First-principles data

| Crystal | Space group | System | Method | Remark | Result | experiment |
|---|---|---|---|---|---|---|
| Ge3N8Si3 | R3, no. 146 | +4.5% shear strain between [0001] and [11-20] | AM05 | - | electron effective mass m* 0.40 m₀ | - |
| HfNbSi4Zr2 | Pmmm, no. 47 | - | DFT (PBE) | - | ΔE_f -0.48 eV per atom | - |
| GeO6Si2 | C222, no. 21 | +0.5% uniaxial strain along [001] | DFT (PBE) | - | atomic volume 14.9 A^3/atom | - |
| wurtzite aluminum nitride | P6_3mc, no. 186 | -2% biaxial strain in the (0001) plane | DFT (PBE) | - | static ε_r 8.5 | unstrained AlN (P63mc): static permittivity = 8.7 (at 10 GHz) |
| BaC2Cl2N2S2Sn | Pm, no. 6 | +0.8% biaxial strain in the (001) plane | DFT (PBE) | - | electron effective mass m* 0.87 m₀ | - |
| Ti2ZrNbGe2Si6 | C222 | +1.6% biaxial strain in the (010) plane | DFT (PBEsol) | doubtful | energy relative to the unstrained structure 7.056 meV per atom | - |
| wurtzite gallium(III) nitride | - | - | DFT (PBE) | - | static ε_r 10.9 | static permittivity = 9 (300 K) |
| CuTe2I | - | sheet | DFT (PBEsol) | without LO-TO splitting | highest phonon wavenumber at q = 0 (without LO–TO splitting) 182 1/cm | - |